Simulation summary

compound, system, functional, remark, switching barrier [meV per 10-atom cell]
ML CuInP2S6 (CuInP2S6 prototype), "+4% in-plane biaxial strain, coherent polarization reversal, lattice parameters held fixed", r2SCAN+rVV10, not checked against measurements, 250.68